DFT results

r²SCAN+rVV10 run on tetragonal Ni2BaAs2 (I4/mmm, #139) finished: formation enthalpy = -0.76 eV per atom
r²SCAN run on CsLa(SeO4)2 (P21/c) (remark: without LO-TO splitting) finished: highest Γ-point phonon frequency = 924 cm-1